Calculated properties

Formula	Space group	Case	Functional	Remark	Result
CoNi$_{3}$Al$_{4}$ intermetallic	C2/m, no. 12	gallium substituting for cobalt (Ga$_{Co}$), 1 out of 4	hybrid DFT (HSE06)	-	electronic DOS in a window of about ±0.4 eV centered on the Fermi energy 0.231 states/eV per atom; spin polarization near E$_{F}$ -2.97 %; net spin magnetic moment per cell 5.571 μB; maximum atom-resolved spin moment 1.589 μB
B2 VRu	Pm-3m	Nb substituting for V, 1 in 16	AM05	-	electronic DOS in a window of about ±0.4 eV centered on the Fermi energy 1.517 states/eV per atom
Ti$_{2}$Rh intermetallic	I4/mmm, no. 139	zinc substituting for rhodium (Zn$_{Rh}$), 1 out of 9	PET-MAD-S 1.6 (machine-learned potential)	-	energy of substitution 1.56 eV
Ag$_{2}$InGa$_{2}$Sn$_{3}$ intermetallic	C222, no. 21	-	HSEsol	doubtful: it relaxed to a cell whose proportions differ from the given one's by over 8%	calculated E$_{g}$ 0.00 eV